Calculated properties

InGaZnO4 with an amorphous structure, O atom (bonded to 2 Ga and 1 Zn; 3.32 Å from the defect) at interstitial H (charge +1; as a hydroxyl; nearest metals Zn at 2.3 Å, In at 2.5 Å, Zn at 2.6 Å, Ga at 2.6 Å and Zn at 2.8 Å) by LAK on r²SCAN geometries (remark: such values missed their lab check; a learned potential made the glass) -> ¹⁷O NMR quadrupolar coupling parameter C_Q 5.14 MHz
amorphous In-Ga-Zn-O (In:Ga:Zn = 5:1:6), O atom (bonded to 2 In and 2 Zn; 3.04 Å from the defect) at an O vacancy (charge 0; the missing O was bonded to 3 In; nearest metals In at 1.3 Å, In at 2.2 Å, In at 3.0 Å, Zn at 3.3 Å and In at 3.3 Å) by LAK on r²SCAN geometries (remark: such values missed their lab check; a learned potential made the glass; includes a lasting rearrangement of the glass) -> ¹⁷O NMR quadrupolar coupling parameter C_Q -1.59 MHz
amorphous In-Ga-Zn-O (In:Ga:Zn = 1:2:1), O atom (bonded to 1 In and 2 Zn; 3.36 Å from the defect) at interstitial H (charge +1; as a hydroxyl; nearest metals Zn at 2.5 Å, Zn at 2.5 Å, Zn at 2.5 Å, Ga at 3.2 Å and Ga at 3.2 Å) by HSE06 on r²SCAN geometries (remark: such values missed their lab check; a learned potential made the glass) -> ¹⁷O NMR quadrupolar coupling parameter C_Q 4.45 MHz
amorphous In-Ga-Zn-O (In:Ga:Zn = 1:4:1), O atom (bonded to 1 In, 1 Ga and 1 Zn; 2.74 Å from the defect) at an O vacancy (charge +2; the missing O was bonded to 1 In and 2 Ga; nearest metals Ga at 2.6 Å, In at 2.7 Å, Ga at 3.1 Å, Ga at 3.3 Å and Zn at 3.4 Å) by r²SCAN (remark: such values missed their lab check; a learned potential made the glass; includes a lasting rearrangement of the glass; the sign means little, as η is near 1) -> ¹⁷O NMR quadrupolar coupling parameter C_Q -4.44 MHz, η (EFG) 1
amorphous In-Ga-Zn oxide (In:Ga:Zn = 3:1:1), O atom (bonded to 2 In and 1 Zn; 3.02 Å from the defect) at an O vacancy holding one H (charge -1; as H on metal; the missing O was bonded to 2 In and 1 Zn; nearest metals Ga at 1.1 Å, Zn at 1.8 Å, Zn at 2.0 Å, In at 3.3 Å and Zn at 3.4 Å) by r²SCAN (remark: such values missed their lab check; a learned potential made the glass; it may ionize in a larger cell; metals trap two of the electrons, and in HSE06 such forms are almost never as stable as charge +1; the sign means little, as η is near 1) -> ¹⁷O NMR quadrupolar coupling parameter C_Q -4.74 MHz, η (EFG) 0.99
amorphous In-Ga-Zn-O (In:Ga:Zn = 4:2:3), O atom (bonded to 2 In, 1 Ga and 1 Zn; 3.44 Å from the defect) at an O vacancy (charge +2; the missing O was bonded to 2 In and 1 Zn; nearest metals Zn at 2.0 Å, In at 2.4 Å, In at 2.6 Å, In at 3.1 Å and Zn at 3.1 Å) by HSE06 on r²SCAN geometries (remark: such values missed their lab check; a learned potential made the glass) -> ¹⁷O NMR quadrupolar coupling parameter C_Q -2.71 MHz
In2O3 with an amorphous structure, O atom (bonded to 4 In at 2.18 to 2.35 Å), defect-free, quenched sample 2 by LAK on r²SCAN geometries (remark: such values missed their lab check; a learned potential made the glass; the sign means little, as η is near 1) -> ¹⁷O NMR quadrupolar coupling parameter C_Q 2.47 MHz
amorphous In-Ga-Zn-O (In:Ga:Zn = 2:3:1), O atom (bonded to 2 In and 1 Ga at 1.95 to 2.13 Å), defect-free, quenched sample 1 by r²SCAN with semicore states (remark: such values missed their lab check; a learned potential made the glass) -> ¹⁷O NMR quadrupolar coupling parameter C_Q 6.02 MHz